mBEEF gives GaAl5As5Sb (P3m1) an energy of formation of -0.54 eV per atom. rVV10 predicts that CaHgAsCl (R-3m) has a shear modulus (Hill average) of 12.56 GPa, a Young's modulus (Hill average) of 34.29 GPa, an elastic constant C11 of 72.26 GPa, an elastic constant C12 of 38.06 GPa, an elastic constant C13 of 31.21 GPa and an elastic constant C33 of 47.95 GPa. PBEsol predicts that WPd2 (Immm) has a volume of 14.6 Å³ per atom. PET-OMat-S (machine-learned potential) gives Nb3Co2Mg3 (P-62m) a shear modulus (Hill average) of 56.23 GPa, a Young's modulus (Hill average) of 145.9 GPa, an elastic constant C11 of 191.2 GPa, an elastic constant C12 of 74.38 GPa, an elastic constant C13 of 93.00 GPa and an elastic constant C33 of 178.6 GPa. HSE06 gives Na3SeO4H (P-43m) a computed band gap of 4.21 eV. r2SCAN predicts that BiGaO2S (P4mm) has a lowest optical phonon at the zone centre (negative if imaginary) of 106.4 cm⁻¹, a mean electronic relative permittivity of 6.427, a long-wavelength refractive index (mean over directions) of 2.535 and a birefringence (extraordinary less ordinary index) of -0.255. PBEsol gives CsAlSe2 (Ama2) a computed smallest direct gap of 2.809 eV. HSE06 predicts that SrMg4S5 (C2/m) has a computed band gap of 4.12 eV. r2SCAN predicts that FrAgCu2Se2 (C2/m) has a static permittivity of 6.5. HSE06 gives Zr2N (R-3m) a density of states within about 0.2 eV of the Fermi level of 0.571 states/eV per atom and a mean Fermi velocity of 4.873 10⁵ m/s. LDA predicts that MgRhCu2 (P4/mmm) has a lowest optical phonon at the zone centre (negative if imaginary) of 172.5 cm⁻¹. PBEsol gives ZnSnF6 (P312) (remark: doubtful: two programs disagree under PBEsol) a hole mass (harmonic mean over directions) of 2.401 m_e.